Computed values

AlAs3GaIn (Imm2, #44) was studied in PBE (remark: without LO-TO splitting), where its highest zone-center phonon frequency equals 348 cm⁻¹.

MgZnSe2 (P3m1) was studied in PET-OMAD-S (machine-learned potential) (remark: without LO-TO splitting), where its highest zone-center phonon frequency equals 288 cm⁻¹.